Computed values

r²SCAN+rVV10 predicts that KO6SrTaTi in Cm, No. 8 has a volume of 12.4 Å³/atom.
r²SCAN predicts that As2Sc4Se3 in Immm, No. 71 has a volume of 22.6 Å³/atom.